gaseous thionyl chloride (SOCl2), Cl atom (bonded to S; one of 2 alike), isolated molecule
functional: r2SCAN+rVV10
bond length Cl-S: 2.09 Å